DFT results

crystal  system  theory  remark  result
O(2×1)/Mo(110) (θ = 0.50 ML, threefold hollow)  reaction AlMe3 → AlMe2* + Me* (dissociative adsorption), cell cross-section 1.12 nm² parallel to the surface  r2SCAN+rVV10  -  zero-point correction to the adsorption energy before reaction 0.04 eV; zero-point correction to the reaction energy (from the separated reactants to the product) 0.06 eV
bare Cu(111) surface  C atom (in CH3O; bonded to 3 H and O) of reacted Ge(OMe)4 (split into C3H9GeO3 (on Cu) and CH3O (on Cu)), at a coverage of 1.14/nm²  PBEsol ΔSCF on r2SCAN+rVV10 geometries  its lab check passed, but had no case like this; other products may be lower  core-level C 1s binding energy (from the Fermi level, calibrated to one measured line) 285.72 eV
B-substituted wurtzite Ga0.75Sc0.25N (16.7% cation-site substitution)  unstressed, disorder represented by a single Ga28Sc12B8N48 quasirandom cell  r2SCAN+rVV10  not checked against measurements  static permittivity perpendicular to c (at fixed strain) 11.57; static permittivity along c (at fixed strain) 14.55
bare TiN(100)  C atom (bonded to H, 2 C and Zr; one of 5 alike) of intact adsorbed ZrCp(NMe2)3, coverage 0.86 per nm²  r2SCAN ΔSCF on r2SCAN+rVV10 geometries  not checked against measurements  initial-state part of the C 1s shift (relative to C bonded to H, 2 C and Zr in gaseous ZrCp(NMe2)3, after adding the adsorbate-free surface's work function) 0.19 eV
substitutional H on an O site in amorphous gallium zinc oxide (Ga/Zn = 2/1)  q = -1, d(H–Ga) = 1.64 Å, 1.73 Å, d_min(H···O) = 2.33 Å  r2SCAN meta-GGA  a learned potential made the glass; this method's wavenumbers just missed their lab check  highest harmonic wavenumber of H 1743 cm-1; Bader charge of H -0.45 e
gaseous GeH3Br  name: bromogermane  ωB97M-V without VV10//ωB97X-D3(BJ)  -  dipole moment 1.94 D
Ge in place of one Ni atom in the top plane of the ferromagnetic Ni(100) surface  -  rev-vdW-DF2  -  height of Ge above the clean surface's top atoms 0.16 Å; displacement of Ge from the lattice site 0.16 Å; distance from Ge to the nearest Ni 2.46 Å; Bader charge of Ge 0.15 e; change in the slab's magnetic moment -2.1 μB; largest displacement of a host atom 0.02 Å
HfO2/SiO2 dielectric stack on the (001) surface of Si0.75Ge0.25 constrained in plane to the Si lattice constant  Si dangling bond (backed by one Ge, one O and one Si) with P in place of the Si (charge 0; 0.5 Å into the Si0.75Ge0.25 from the Si0.75Ge0.25/SiO2 interface at the channel's upper face; nearest its centre are P at 0.0 Å, O at 1.7 Å and Si at 2.3 Å) in a stack  PBEsol on HSE06 geometries  atoms' shifts narrowly missed their lab check; one small model of the interface; the alloy is an ordered stand-in  initial-state Si 2p binding-energy shift caused by the defect (one atom 3.6 Å from the defect's centre) -0.06 eV; initial-state Si 2p binding-energy shift caused by the defect (mean over 2 atoms 3.7 Å from the defect's centre) 0.01 eV; initial-state O 1s binding-energy shift caused by the defect (one atom 3.8 Å from the defect's centre) 0.00 eV; initial-state Ge 2p binding-energy shift caused by the defect (mean over 2 atoms 3.8 Å from the defect's centre) 0.00 eV; initial-state O 1s binding-energy shift caused by the defect (one atom 3.9 Å from the defect's centre) -0.02 eV; initial-state Si 2p binding-energy shift caused by the defect (one atom 3.9 Å from the defect's centre, the lower in value of 2 sorts there) -0.04 eV